DFT results

r²SCAN run on NbRu (100) surface in P4/mmm, Ru-terminated, with Nb beneath finished: work function = 4.07 eV
r²SCAN run on TiWN2 (110) surface in P4/mmm, TiWN2-terminated, with TiWN2 beneath finished: work function = 3.27 eV
r²SCAN run on CsCl-type LuCd (111) surface, Lu-terminated, with Cd beneath finished: work function = 2.73 eV
r²SCAN run on pyrite FeS2 in Pa-3, (111) surface, ending in 3 S over S finished: work function = 5.89 eV
r²SCAN run on β-copper(II) selenide (110) surface, Cu-terminated, with 2 Cu beneath finished: work function = 5.21 eV
r²SCAN run on Hf4ZrC4 (101) surface in I4/m, Hf-terminated, with C and Hf beneath finished: work function = 3.15 eV
r²SCAN run on Y2Ni2In (110) surface in P4/mbm, Ni-terminated, with Y2Ni2 beneath finished: work function = 3.92 eV
r²SCAN run on cubic Laves phase LuFe2 (100) surface, terminated by 2 Fe, with Lu beneath finished: work function = 3.79 eV
r²SCAN run on nickel germanide (10-11) surface in P6_3/mmc, terminated by a half layer of Ni, with Ge beneath finished: work function = 4.53 eV
r²SCAN run on antiperovskite Fe3RhN in Pm-3m, (111) surface, ending in Fe3Rh over N finished: work function = 4.71 eV
r²SCAN run on BaTl2 (10-12) surface in P6_3/mmc, Tl-terminated, with Tl and 2 Ba beneath finished: work function = 2.78 eV
r²SCAN run on YPt2Sn (10-10) surface in P6_3/mmc, YPt2-terminated, with YPt2 beneath finished: work function = 3.67 eV
r²SCAN run on Sc3Pt2Au in P4/mmm, (100) surface, ending in 3 Sc over Pt2Au finished: work function = 3.63 eV
r²SCAN run on Ba3CaBi2O9 (10-10) surface in P-3m1, terminated by a half layer of O, with BaBiO, 2 O and BaCaO beneath finished: work function = 4.00 eV
r²SCAN run on Ca5InAl2 (110) surface in I4/mcm, terminated by 2 Ca, with Ca2In2 beneath finished: work function = 2.95 eV
r²SCAN run on NdPdSn in Pnma, (101) surface, ending in Nd over NdPdSn finished: work function = 3.06 eV